First-principles data

Formula & Symmetry & Theory & Formation energy [eV/atom] \\
\hline
YScAgZn & F-43m & DFT-PBEsol & -0.32 \\